Computed values

AlN, S-on-N substitution neighboring a Zr-on-Al substitution, charge -1, spin 1/2, about C1 symmetry, nucleus: Al with 3 N at 1.85 to 1.87 Å and 1 S at 2.18 Å, 3.77 Å from the atom with the most spin; DD-PBE0 on HSE06 geometries (remark: the ground state is unsure; the isotropic part lacks core polarization); isotropic component of the aluminum-27 hyperfine interaction: 20.8 MHz; axial part b of the aluminum-27 hyperfine interaction (A∥ = A_iso + 2b): 1.97 MHz